Formula; Symmetry; System; Functional; Result
ScTaN2O; Pmc21; -; PBEsol; "minimum optical phonon frequency ω_min at the Γ point (imaginary modes negative) 79.75 cm⁻¹; average high-frequency dielectric constant 8.936; zero-frequency electronic refractive index (directional average) 2.989"
Ga2Al2As2PSb; #3; -; LDA; minimum optical phonon frequency ω_min at the Γ point (imaginary modes negative) 68.68 cm⁻¹
Li2GaAlSe2S2; #5; -; r²SCAN; minimum optical phonon frequency ω_min at the Γ point (imaginary modes negative) 98.50 cm⁻¹
RhCuTe4; #10; uniaxial strain ε = -1.6% along [100]; PBEsol; minimum optical phonon frequency ω_min at the Γ point (imaginary modes negative) 68.18 cm⁻¹
δ-AuSn; #194; +1% strain along [0001], no Poisson relaxation; PET-MAD-S 1.6 (machine-learned potential); minimum optical phonon frequency ω_min at the Γ point (imaginary modes negative) 47.25 cm⁻¹
Ba2CoAgC; P4/mmm; at 1.5 GPa; PBEsol; minimum optical phonon frequency ω_min at the Γ point (imaginary modes negative) 15.41 cm⁻¹
Mg2CdHgSe4; Pm; +0.5% biaxial strain in the (100) plane; r²SCAN; minimum optical phonon frequency ω_min at the Γ point (imaginary modes negative) 20.37 cm⁻¹
TaVGa2; Amm2; -; HSE06; minimum optical phonon frequency ω_min at the Γ point (imaginary modes negative) 45.67 cm⁻¹
Tl3SO4F; #215; -; HSE06; minimum optical phonon frequency ω_min at the Γ point (imaginary modes negative) -65.58 cm⁻¹
RuPtO4; #65; under 6 GPa; PBEsol; minimum optical phonon frequency ω_min at the Γ point (imaginary modes negative) 66.68 cm⁻¹
GdSnN; #129; under 0.5 GPa; HSE06; minimum optical phonon frequency ω_min at the Γ point (imaginary modes negative) 21.38 cm⁻¹
ordered Cs0.5K0.5Br; #166; under 2 GPa; BLYP+D3; minimum optical phonon frequency ω_min at the Γ point (imaginary modes negative) 64.53 cm⁻¹
CaAg2GeS4; #23; uniaxial strain ε = +0.75% along [100]; SevenNet-0 (machine-learned potential); minimum optical phonon frequency ω_min at the Γ point (imaginary modes negative) 47.29 cm⁻¹
MgMo2S4; #227; -; r²SCAN; minimum optical phonon frequency ω_min at the Γ point (imaginary modes negative) -411.8 cm⁻¹
Ni5PTe2; #139; -; r2SCAN+rVV10; minimum optical phonon frequency ω_min at the Γ point (imaginary modes negative) 72.61 cm⁻¹
Hf3Ti2In; #65; under 6 GPa; HSE06; minimum optical phonon frequency ω_min at the Γ point (imaginary modes negative) 99.79 cm⁻¹
NaCuS; #216; -; PBEsol; minimum optical phonon frequency ω_min at the Γ point (imaginary modes negative) 72.29 cm⁻¹
ordered SnS0.4Te0.6; #12; cell parameters taken from Ge5S2Te3; PET-OMat-S (machine-learned potential); minimum optical phonon frequency ω_min at the Γ point (imaginary modes negative) 45.54 cm⁻¹
Ga3Al2As3P2; #8; sheared by +1.5% between the [001] and [010] axes; MACE-MPA-0 (machine-learned potential); minimum optical phonon frequency ω_min at the Γ point (imaginary modes negative) 71.02 cm⁻¹
RbIn4I5; I4/m; +2.25% biaxial strain in the (001) plane, other dimensions held; HSE06; minimum optical phonon frequency ω_min at the Γ point (imaginary modes negative) 17.85 cm⁻¹
CoAg7; #139; cell parameters taken from CoPd7; r²SCAN; minimum optical phonon frequency ω_min at the Γ point (imaginary modes negative) 102.8 cm⁻¹
Ba2ZrTiSe6; #225; -; MACE-MPA-0 (machine-learned potential); minimum optical phonon frequency ω_min at the Γ point (imaginary modes negative) -76.27 cm⁻¹
SrSnSb2O8; #12; -; SevenNet-l3i5 (machine-learned potential); minimum optical phonon frequency ω_min at the Γ point (imaginary modes negative) -34.56 cm⁻¹
Ni2GeSb; #187; -; PBEsol; minimum optical phonon frequency ω_min at the Γ point (imaginary modes negative) 144.0 cm⁻¹